Computed values

PW6B95-D3(BJ)//ωB97X-D3(BJ) run on product-side complex in the gas-phase protolytic ligand exchange TiH₃I + H₂ → TiH₄ + HI, singlet (remark: not checked against measurements) finished: enthalpy at 298 K relative to the separated reactants = 163.3 kJ/mol
PBE0-D3(BJ)//ωB97X-D3(BJ) run on entrance-channel complex of the gas-phase ScHBr₂ + AlH₃ → ScH₂Br + AlH₂Br exchange reaction, singlet (remark: not checked against measurements) finished: enthalpy at 298 K relative to the separated reactants = -191.1 kJ/mol
ωB97M-V//ωB97X-D3(BJ) run on product complex of the gas-phase ligand exchange Ti(N(CH3)2)2Cl2 + Zn(C2H5)2 → Ti(N(CH3)2)2(C2H5)Cl + Zn(C2H5)Cl, singlet (remark: not checked against measurements) finished: enthalpy at 298 K relative to the separated reactants = -54.0 kJ/mol
r2SCAN-D4//ωB97X-D3(BJ) run on pre-abstraction complex for IrH(PF₃)₄ + Cl → Ir(PF₃)₄ + HCl (gas phase), doublet (remark: not checked against measurements; strong spin-orbit coupling is left out) finished: enthalpy at 298 K relative to the separated reactants = -123.3 kJ/mol
ωB97M-V//ωB97X-D3(BJ) run on reactant complex (RC) of the protolysis GaF₃(g) + HBr(g) → GaBrF₂(g) + HF(g), singlet (remark: not checked against measurements) finished: enthalpy at 298 K relative to the separated reactants = -44.8 kJ/mol
ωB97M-V//ωB97X-D3(BJ) run on reactant complex of the gas-phase protolysis Rh(hfac)(CO)2 + (CH3)2NNH2 → Rh(CH3N(CH3)NH)(CO)2 + Hhfac, singlet; Hhfac: hexafluoroacetylacetone (enol), hfac: hexafluoroacetylacetonate (remark: not checked against measurements) finished: enthalpy at 298 K relative to the separated reactants = -37.2 kJ/mol
ωB97M-V//ωB97X-D3(BJ) run on reactant complex (RC) of the protolysis Ta(CH₃O)₃(OH)₂(g) + H₂O(g) → Ta(CH₃O)₂(OH)₃(g) + CH₃OH(g), singlet (remark: not checked against measurements) finished: enthalpy at 298 K relative to the separated reactants = -44.1 kJ/mol
PW6B95-D3(BJ)//ωB97X-D3(BJ) run on the reactant complex of the gas-phase ligand exchange NbCp(CO)4 + AlH3 → NbH(CO)4 + AlH2Cp, singlet (remark: not checked against measurements) finished: enthalpy at 298 K relative to the separated reactants = -38.0 kJ/mol
r2SCAN-D4//ωB97X-D3(BJ) run on entrance complex for the W(CH₂)(CH₃)₅ + NH₃ abstraction channel of the gas-phase W(CH₃)₆ + NH₂ reaction, doublet (remark: not checked against measurements) finished: enthalpy at 298 K relative to the separated reactants = -79.9 kJ/mol
ωB97M-V//ωB97X-D3(BJ) run on entrance-channel complex of the gas-phase SiH₂I₂ + Al(C₂H₅)₃ → SiH₂ICH₂CH₃ + Al(C₂H₅)₂I exchange reaction, singlet (remark: not checked against measurements) finished: enthalpy at 298 K relative to the separated reactants = -30.8 kJ/mol
ωB97M-V//ωB97X-D3(BJ) run on the reactant complex of the gas-phase oxidative addition Ru(acac)2(CO) + CH3CH2I → Ru(C2H5)(acac)2I(CO), singlet; acac: acetylacetonate (remark: not checked against measurements) finished: enthalpy at 298 K relative to the separated reactants = -80.2 kJ/mol
ωB97M-V//ωB97X-D3(BJ) run on the product complex of the gas-phase ligand exchange MoCp2Cl2 + Si2H6 → MoHCp2Cl + SiH3SiH2Cl, singlet (remark: not checked against measurements) finished: enthalpy at 298 K relative to the separated reactants = -69.6 kJ/mol
PBE0-D3(BJ)//ωB97X-D3(BJ) run on reactant complex of the gas-phase protolysis Nb((CH3)3CN)(N(CH3)2)3 + (CH3)2NNH2 → Nb(CH3N(CH3)NH)((CH3)3CN)(N(CH3)2)2 + HN(CH3)2, singlet (remark: not checked against measurements) finished: enthalpy at 298 K relative to the separated reactants = -32.4 kJ/mol
ωB97M-V//ωB97X-D3(BJ) run on an intermediate of the gas-phase ligand exchange Co(Me-amd)2 + AlCl3 → Co(Me-amd)Cl + Al(Me-amd)Cl2, quartet, with both the old and the new bonds; Me-amd: N,N'-dimethylacetamidinate (remark: not checked against measurements) finished: enthalpy at 298 K relative to the separated reactants = -228.5 kJ/mol
PBE0-D3(BJ)//ωB97X-D3(BJ) run on product-side complex in the gas-phase protolytic ligand exchange AlHF₂ + H₂ → AlH₂F + HF, singlet (remark: not checked against measurements) finished: enthalpy at 298 K relative to the separated reactants = 117.1 kJ/mol
ωB97M-V//ωB97X-D3(BJ) run on ScBr₃···SiF₂ reactant complex on the gas-phase insertion pathway to Sc(SiBrF₂)Br₂, singlet (remark: not checked against measurements) finished: enthalpy at 298 K relative to the separated reactants = -109.2 kJ/mol